Within GAM, Cr3 S3 Se3 V1 (#1) (remark: not the ground state) is found to have a ΔH<sub>f</sub> of -0.42 eV atom⁻¹.

Within r2SCAN+D3(BJ), Br2ICl (C2/m) is found to have a ΔH<sub>f</sub> of -0.32 eV atom⁻¹.

Within RPA@r2SCAN, In1 S1 Se1 Ti1 (#160) (remark: doubtful: it includes the strain energy of another functional's geometry) is found to have a ΔH<sub>f</sub> of -1.05 eV atom⁻¹.

Within r2SCAN, C2 F2 In1 O6 Rb5 (#6) is found to have a ΔH<sub>f</sub> of -2.00 eV atom⁻¹.

Within PET-OMat-S (machine-learned potential), Al1 As4 In4 Sb1 (#160) is found to have a ΔH<sub>f</sub> of -0.22 eV atom⁻¹.

Within PBEsol, Ag1 Al3 Ti2 (#156) is found to have a ΔH<sub>f</sub> of -0.11 eV atom⁻¹.

Mo1 S6 Ta1 Ti1 (#156) was studied in LDA (remark: doubtful: it includes the strain energy of another functional's geometry), where its ΔH<sub>f</sub> equals -1.20 eV atom⁻¹.

Al2 Ga2 P3 Sb1 (#160) was studied in HSE06, where its ΔH<sub>f</sub> equals -0.46 eV atom⁻¹.

Ir1 Li1 Sb1 Sc1 (#216) was studied in vdW-DF3-opt1, where its ΔH<sub>f</sub> equals -0.81 eV atom⁻¹.

La1 Nb1 O6 Sr2 (#12) was studied in MACE-MPA-0 (machine-learned potential), where its ΔH<sub>f</sub> equals -3.15 eV atom⁻¹.

Within N12, Cd5 S1 Te4 (#44) is found to have a ΔH<sub>f</sub> of -0.40 eV atom⁻¹.

Within LDA, scandium sesquiselenide (#167) is found to have a ΔH<sub>f</sub> of -1.71 eV atom⁻¹.